Simulation summary

With PBEsol+D3(BJ), we obtain for a tetragonal CdO(1 1 0) slab in I4/m (12.8 Å thick layer) a calculated band gap E_g of 0.71 eV. As measured, bulk CdO (phase not stated) has a band gap of 0.84 eV (100 K, indirect, thermoreflectance).